Computed values

anatase TiO2 (No. 141), cobalt-on-titanium substitution (Co_{Ti}), total magnetic moment 3 μB for q = 0 and 4 μB for q = -1, metastable configuration at q = 0
functional: DD-r2SCAN
remark: the same atoms are lower as another defect
ΔQ (0/-1): 2.72 amu^½ Å
max. atomic displacement, 0/-1: 0.27 Å

adsorbate-free CoO(100), reaction Co* + Ga(CH3)3(g) → [1 Ga in Co's place, with 1 CH3 adsorbed]* + Co(CH3)2(g) at a top Co atom (originally bonded to 5 O), simulation cell with a 1.42 nm² cross-section parallel to the surface
functional: RPBE//r2SCAN+rVV10
remark: not checked against measurements
reaction energy of the conversion: 1.41 eV

bare monoclinic HfO2(-111), C atom (in C6H18N3Sn; bonded to 3 H and N; C-N 1.47 Å; one of 5 alike) of the adsorbed product of the step Sn(NMe2)4 → Sn(NMe2)3* + NMe2*, coverage 0.76 per nm²
functional: PBEsol ΔSCF on r2SCAN+rVV10 geometries
remark: its lab check passed, but had no case like this; the product may have lower forms
C 1s binding energy (referenced to the vacuum level of the adsorbate-free surface, calibrated to one measured line): 291.10 eV

the reaction Sc(MeCp)2* → Sc(MeCp)* + (MeCp)* on Sc/Si-terminated ScSi(010) (axes c < a < b)
functional: harmonic transition-state theory on RPBE//rev-vdW-DF2
remark: a much lower path may exist; DFT didn't follow the whole path
decadic logarithm of the forward rate coefficient in s⁻¹ at 200 °C: -1.0
decadic logarithm of the forward rate coefficient in s⁻¹ at 300 °C: 1.5
decadic logarithm of the forward rate coefficient in s⁻¹ at 400 °C: 3.2
log10 of the reverse rate coefficient in s⁻¹ per surface site at 300 °C, for unit coverages of the reacting species: 6.9

α-cristobalite SiO2(101) surface with 4.9 single silanol groups per nm², band of the O-H stretch of OH bonded to Hf and Si (one mode per cell) at the reacting site after the step La-O-H* + HfCl4 → La-O-HfCl3* + HCl (earlier: LaCp3 binds at O-H and loses Cp as CpH, then H2O replaces the grafted group's Cp with OH, releasing CpH (twice)), cell covering 1.6 square nanometres
functional: r2SCAN+rVV10
remark: such values missed their lab check in r2SCAN+rVV10; the product may have lower forms
harmonic normal-mode frequency: 3647 cm⁻¹
Morse-estimated fundamental ν_01: 3453 cm⁻¹
ω_harm (D in place of H): 2655 cm⁻¹

amorphous Ga-Zn mixed oxide with a molar Ga-to-Zn ratio of 5:1, O vacancy with one H 2.3 Å away (charge 0; as H on metal; the missing O was bonded to 3 Ga; the metals nearest to the vacant site are Ga at 1.8 Å, Ga at 2.0 Å, Ga at 2.2 Å, Ga at 3.1 Å and Zn at 3.4 Å)
functional: LAK on r2SCAN geometries
remark: not checked against measurements; a learned potential made the glass; this form is never the stable one in HSE06
RMS field spread σ_B of the whole In, Ga and H EPR hyperfine pattern about its center of gravity: 80.1 mT
second-moment width √M_2 of the full In, Ga and H ESR hyperfine envelope omitting the nucleus with the largest share of M_2: 4.3 mT
effective fraction of the ~170-atom cell over which the spin is delocalised (participation ratio): 0.032

Cl at an interstitial site in amorphous In-Ga-Zn oxide (In:Ga:Zn = 3:2:1 at. ratio), mean over sites, Fermi level at the conduction band minimum, against ½Cl2
functional: DD-PBE0
remark: a learned potential made the glass; not checked against measurements
formation energy in charge state -1: -0.95 eV

4H-SiC (P63mc), Be on Si's site next to Cl on C's site, in its lowest form at each charge
functional: HSE06
remark: not checked against measurements
(0/-1) defect level above the top of the valence band: 2.82 eV
pressure derivative of the (0/-1) level position above the valence-band maximum: 7 meV/GPa
pressure derivative of the (0/-1) level depth below the conduction-band minimum: -5 meV/GPa